Computed values

We ran BEEF-vdW on the (010) surface of Sc5HfN6 (space group C2/m) (14.2 Å film) and found that its work function is 2.75 eV.

We ran HSE on Cu5Ag (1 1 0) (space group P4/mmm, tetragonal) (7.5 Å thick layer) and found that its work function is 4.29 eV.

We ran GGA-PBEsol on a (100) film of MgHfZn (about 8 Å thick, with Cd for the outermost Mg) and found that its work function is 3.76 eV.

When RuPu (1 1 0) (space group Pm-3m, cubic) (9.4 Å thick layer) is calculated with DFT-LDA (remark: doubtful), the work function is 3.33 eV.

We ran HSE on NiPdP (1 0 0) (space group P4/nmm, tetragonal) (14.3 Å thick layer) and found that its work function is 5.17 eV.

When the (11-20) surface of BaPdAg2 (space group R-3m) (4.6 Å film) is calculated with GGA-PBEsol, the work function is 2.76 eV.

We ran r²SCAN on a (10-11) surface slab of Ga2Fe3 (about 8 Å thick, with molybdenum in place of the outermost iron) (remark: doubtful) and found that its work function is 4.21 eV.

When Rh4Ir5 (1 0 0) (space group I4/mmm, tetragonal) (8.1 Å thick layer) is calculated with GGA-PBEsol, the work function is 4.83 eV.

We ran r²SCAN on Zr3Hf2YN6 (1 0 0) (space group C2/m, monoclinic) (20.6 Å thick layer) and found that its work function is 2.19 eV.

When the (10-10) surface of ZrPo (space group P63/mmc) (16.3 Å film) is calculated with HSE03, the work function is 3.58 eV.

When Al2HfSc4 (11-20) (space group R-3m, rhombohedral) (9.6 Å thick layer) is calculated with GGA-PBEsol, the work function is 3.61 eV.

We ran r²SCAN+rVV10 on Sn7Au2Ni4 (1 0 0) (space group C2/m, monoclinic) (19.7 Å thick layer) and found that its work function is 4.61 eV.

When a two-dimensional crystal of NbZrHf2S8 (space group Pm, monoclinic) (2 ML) is calculated with r²SCAN+rVV10+SOC, the work function is 5.54 eV.

When Al2Cu4Ni (0 1 0) (space group Cm, monoclinic) (7.1 Å thick layer) is calculated with HSEsol, the work function is 4.60 eV.

When Al2Cu4Y (1 0 1) (space group I4/mmm, tetragonal) (4.0 Å thick layer) is calculated with HSE, the work function is 4.58 eV.

We ran BEEF-vdW on GaAgSc (1 0 0) (space group Immm, orthorhombic) (8.9 Å thick layer) and found that its work function is 4.42 eV.